compound	space group	case	theory	remark	result
aluminum nitride	-	N-site O next to N-site S, charge +1, spin 1/2, about C1 symmetry, nucleus: N with 4 Al at 1.86 to 1.90 Å, 1.86 Å from the atom with the most spin	HSE06 hybrid DFT	this charge is never the stable one	smallest-magnitude principal value of the ¹⁴N hyperfine tensor 25.2 MHz; intermediate-magnitude principal value of the ¹⁴N hyperfine tensor 25.4 MHz; largest-magnitude principal value of the ¹⁴N hyperfine tensor 32.6 MHz; core contribution to A_iso(¹⁴N) -1.81 MHz
gallium nitride	-	Ga-site B next to Ga-site Zn, charge 0, spin 1/2, about C1 symmetry, nucleus: Ga with 4 N at 1.92 to 1.94 Å, 1.93 Å from the atom with the most spin	DD-PBE0 on HSE06 geometries	the isotropic part lacks core polarization	A_iso(⁶⁹Ga) -101 MHz; dipolar hyperfine coupling T(⁶⁹Ga) (A∥ = A_iso + 2T) -1.15 MHz
oxygen vacancy (V_O) in amorphous indium zinc oxide with In:Zn = 1:2	-	156-atom sample no. 5	HISS + transition-state theory with r2SCAN prefactors	a learned potential made the glass; not checked against measurements; corrected for the glass's own relaxation	defect diffusivity at 100 °C in charge state +2, as log10(D in cm²/s) -23.5; defect diffusivity at 200 °C in charge state +2, as log10(D in cm²/s) -18.4; defect diffusivity at 300 °C in charge state +2, as log10(D in cm²/s) -15.1; defect diffusivity at 400 °C in charge state +2, as log10(D in cm²/s) -12.7
amorphous SiO2 surface model (OH coverage = 4.1 nm⁻²)	-	band of the O-H stretch of hydrogen-bonded OH bonded to Si (the lower in wavenumber of 2 such; one mode per cell) at the reacting site before the step O-H* + O-Si(nPr)Cl2* → (O)2Si(nPr)Cl* + HCl (earlier: Si(nPr)Cl3 binds at O-H and loses Cl as HCl), 1.5 nm² cell	DFT (PBEsol)	such values missed their lab check in r2SCAN+rVV10; one small patch, and a learned potential made the glass	vibrational frequency in the harmonic approximation 3208 cm-1
free-standing GaS monolayer with an Pd adatom	-	-	r2SCAN+rVV10	not checked against measurements	neutral defect formation energy referenced to fcc Pd 2.14 eV
monoclinic hafnium oxide	P2_1/c	Hf-site Sc next to an interstitial Cu atom, net spin 1 μB at charge +1 and 0 μB at charge 0	DD-r2SCAN	such barriers missed their lab check, and real ones can be far lower	classical barrier to electron trapping by the defect in charge state +1, from configuration-coordinate curves 1.20 eV; Marcus electron-capture barrier, q = +1 0.38 eV
hexagonal niobium diboride	P6/mmm	Nb-site Si	optB86b-vdW on r2SCAN geometries	not checked against measurements	heat of solution of silicon (references: bulk Si and bulk Nb) 4.71 eV
Ag substitution for Al at the (112)[1-10] symmetric tilt GB in CuAl2 (θ phase)	-	one solute atom per 0.83 nm²	RPBE	not checked against measurements	solute binding energy at the most stable site relative to a substitutional site in bulk CuAl2, negative if bound -0.54 eV
4H-SiC	P63mc	B on C's site next to Mg on Si's site, 4H polytype, charge 0, spin 1/2, on the hexagonal site of Si and the quasi-cubic site of C, about C1 symmetry, nucleus: Si with 4 C at 1.86 to 1.88 Å, 1.86 Å from the atom with the most spin	DD-PBE0 on HSE06 geometries	this charge is never the stable one; the isotropic part lacks core polarization	isotropic part of the ²⁹Si hyperfine tensor 20.7 MHz; A_dip(²⁹Si) (A∥ = A_iso + 2A_dip) 0.42 MHz
an O vacancy in amorphous Sn-Zn oxide (Sn:Zn = 2:1)	-	mean over sites	HSE06 hybrid DFT	a learned potential made the glass; probably too shallow; leaves out levels buried in the valence band, so may be too shallow; some of its traps are shallow in r2SCAN, and may ionise in a larger cell	occupied Kohn–Sham defect level relative to the CBM, q = 0 -0.97 eV
initially bare tetragonal SrTiO3(001), SrO-ended, after replacing 2.5 O per nm² by S	-	reaction O(surface) + 1/2 S2(g) → S(surface) + 1/2 O2(g), 1.21 nm² cell	RPBE//r2SCAN+rVV10	not checked against measurements	average reaction energy from zero to this coverage 0.56 eV
the gas-phase reaction WCp2H2 → WCpH2 + Cp	-	-	a collision-limit estimate on CCSD(T)//PBE0-D3(BJ)	not checked against measurements; a ground state's spin is unsure	log₁₀ of the upper-bound high-pressure-limit rate coefficient in s⁻¹ at 200 °C -37.3; log₁₀ of the upper-bound high-pressure-limit rate coefficient in s⁻¹ at 300 °C -26.7; log₁₀ of the upper-bound high-pressure-limit rate coefficient in s⁻¹ at 400 °C -19.3
monolayer PtSe2 on a polar monolayer of CuGaP2Se6	-	√3×√3 on 1×1 cells, rotated by 30°, the polar layer strained to fit, the polar layer's dipole away from PtSe2, which lies on its side without the Cu	optB86b-vdW	not checked against measurements	out-of-plane electrostatic potential difference Δφ, vacuum above minus below -0.451 V
S vacancy complexed with NH near the amorphous HfO2/monolayer WS2 interface	-	1.5 Å into the monolayer WS2 from interface 1	HISS	one site in one model; the passivant doesn't stay bonded at the defect; includes a wider rearrangement of the stack; the same calculation in HSE06 missed its lab check	+1/0 transition energy above the valence-band top of single-layer WS2 0.32 eV
anatase titanium dioxide	-	Ti-site Ni, charge +2, spin 1, about C2 symmetry, nucleus: Ni with 6 O at 1.84 to 1.86 Å, part of the defect, 1.84 Å from the atom with the most spin	r2SCAN on HSE06 geometries	not checked against measurements; a lower, rearranged state exists	nuclear quadrupole coupling constant e²qQ/h of ⁶¹Ni -18.0 MHz
CoAl	Pm-3m	Br migration by the interstitial mechanism, under 1 bar each of HBr and H2, as if the solution stayed dilute and no compound formed	r2SCAN + harmonic transition-state theory	not checked against measurements; run without spin, though r2SCAN would give the crystal moments; the small cell strains the interstitial, raising its energy; the small cell strains the saddle, raising its energy	common logarithm of the permeability coefficient in atoms per metre per second at 100 °C -139.7; common logarithm of the permeability coefficient in atoms per metre per second at 400 °C -69.9; common logarithm of the permeability coefficient in atoms per metre per second at 800 °C -37.5